When TiIn in P4/mmm, No. 123 is calculated with r²SCAN, the DOS near EF (about ±0.2 eV) is 0.704 states/eV per atom, the mean Fermi velocity ⟨vF⟩ is 4.133 10⁵ m/s, the G_Hill is 64.21 GPa, the E_VRH is 160.5 GPa, the second-order elastic constant C11 is 193.9 GPa and the second-order elastic constant C12 is 55.55 GPa.